Relaxed structures from a DFT study of a free-standing 0.94 nm diameter [111] nanowire of OsSi (Pm-3m); 28 atoms per repeat

They can include metastable forms, forms that only their symmetry keeps from distorting, and reference structures, such as a clean host or a free molecule. Many lattices were held, and may come from another functional.

A wire (14 Os and 14 Si atoms), relaxed in PBEsol:
28
Lattice="5.0916 0 0 0 19.7 0 0 -9.85 17.0607" pbc="T F F"
Si 4.175 4.338 5.292
Si 2.591 1.962 5.511
Os 1.664 4.328 5.515
Si 0.796 6.694 5.466
Os 5.076 2.107 5.579
Os 3.379 6.63 5.577
Si 4.175 8.023 7.42
Si 4.198 0.829 7.474
Si 0.849 3.196 7.532
Si 2.534 5.531 7.48
Os 5.089 5.5 7.535
Os 1.664 7.835 7.54
Os 1.713 0.96 7.565
Os 3.394 3.239 7.557
Os 0.033 2.015 9.521
Os 1.7 4.35 9.526
Os 3.394 6.611 9.504
Si 0.849 6.654 9.529
Os 5.076 8.89 9.495
Si 2.614 1.827 9.641
Si 4.255 4.319 9.58
Si 2.591 9.021 9.587
Os 3.41 3.22 11.483
Os 0.033 5.522 11.546
Os 1.712 7.743 11.482
Si 4.198 7.888 11.549
Si 0.901 3.156 11.595
Si 2.614 5.512 11.769

A wire (14 Os and 14 Si atoms), relaxed in r2SCAN:
28
Lattice="5.0916 0 0 0 19.7 0 0 -9.85 17.0607" pbc="T F F"
Si 4.163 4.336 5.323
Si 2.592 1.957 5.519
Os 1.66 4.312 5.5
Si 0.811 6.684 5.485
Os 5.072 2.096 5.569
Os 3.397 6.639 5.561
Si 4.163 7.997 7.437
Si 4.198 0.833 7.466
Si 0.849 3.189 7.528
Os 0.01 5.501 7.533
Si 2.536 5.538 7.469
Os 1.66 7.856 7.546
Os 1.718 0.946 7.561
Os 3.395 3.242 7.558
Os 0.037 1.995 9.515
Os 1.687 4.349 9.528
Os 3.395 6.608 9.502
Si 0.849 6.661 9.533
Os 5.072 8.904 9.499
Si 2.624 1.853 9.624
Si 4.252 4.312 9.592
Si 2.592 9.017 9.595
Os 3.391 3.211 11.5
Os 1.718 7.754 11.492
Si 4.198 7.893 11.542
Si 0.885 3.166 11.576
Os 0.037 5.538 11.561
Si 2.624 5.514 11.738
